Computed values

formula & symmetry & system & functional & remark & result \\
\hline
Al & Fm-3m & brittle cleavage parallel to the (210) crystallographic plane & DFT-r2SCAN & this method missed its lab check; leaves out plastic flow and lattice trapping & mode I critical stress intensity factor from the Griffith criterion, minimized over crack-front directions 0.54 MPa m^0.5; ideally brittle (Griffith) mode I toughness, maximised over crack front orientation 0.55 MPa m^0.5 \\
adlayer of atomic Si on Mo/Si-terminated tetragonal MoSi2(110) & - & lateral cell area: 1.25 nm² & rev-vdW-DF2 & lies above a mixture of thinner and denser layers in rev-vdW-DF2 & work function for an areal density of 5.6 adsorbates per nm² 4.79 eV; mean atoms-in-molecules (Bader) net charge per adsorbate at 5.6 per square nanometre -0.01 e; work function for an areal density of 8.0 adsorbates per nm² 4.61 eV; mean atoms-in-molecules (Bader) net charge per adsorbate at 8.0 per square nanometre -0.04 e \\
amorphous InGaZnO_x (In/Ga/Zn molar ratio 2/1/2) & - & In atom (bonded to 5 O; 3.85 Å from the defect) at an O vacancy (charge +2; the missing O was bonded to 2 In, 1 Ga and 1 Zn; nearest metals Zn at 1.9 Å, Ga at 2.0 Å, In at 2.4 Å, In at 2.6 Å and Ga at 3.3 Å) & HSE06 on r2SCAN geometries & such values missed their lab check, which had only other elements; a learned potential made the glass; the sign means little, as η is near 1 & ¹¹⁵In NQCC (C_Q) -155 MHz \\
a free-standing (101) film of 8 cation layers cut from polar orthorhombic (Pca21) ZrO2 & - & polar axis c, at -1.5% biaxial strain, bare, faces named by its polarization as cut & LDA on r2SCAN+rVV10 geometries & not checked against measurements; the film left that phase as it relaxed, and what it became depends on the search & surface excess energy per unit area, averaged over both sides and referenced to the equally strained crystal 1.932 J m-2; E_rel (ref. bulk m-phase, P21/c, at zero strain) 578.0 meV per cation; vacuum level difference between the polar faces (positive minus negative) 0.01 eV \\
bare (110)-oriented tungsten surface & - & C atom (in C2H5; bonded to 3 H and C, and to W of the surface) of reacted GaEt3 (split into C4H10Ga (on W) and C2H5 (on W)), coverage 0.88 × 10¹⁴ cm⁻² & PBEsol ΔSCF on r2SCAN+rVV10 geometries & its lab check passed, but had no case like this; other products may be lower & C 1s core-electron binding energy (CEBE) from EF on a scale anchored to one measured line 285.29 eV \\
gas-phase dissociative ionization e⁻ + AlCl2(Me-amd) → AlCl(Me-amd)⁺ + Cl + 2 e⁻ & - & Me-amd: N,N'-dimethylacetamidinato & PBE0-D3(BJ)//ωB97X-D3(BJ) & not checked against measurements & thermochemical threshold Eth(0 K) 10.84 eV \\
Mo & Im-3m & bound vacancy–fluorine pair, F at a site neighboring 5 Mo & DFT-r2SCAN & - & ħω_min of the three F normal modes (frozen host) 24 meV; ħω_2 of F in the frozen host (ω1 ≤ ω2 ≤ ω3) 24 meV; highest F vibrational frequency ħω in the rigid-lattice approximation 41 meV \\
single Ca atom on defective monolayer h-BN (free-standing, 4-atom vacancy: one B and its three first neighbours) & - & - & r2SCAN+rVV10 & not checked against measurements; leaving the opening costs more & energy barrier for passing through the monolayer from the landing site 0.38 eV \\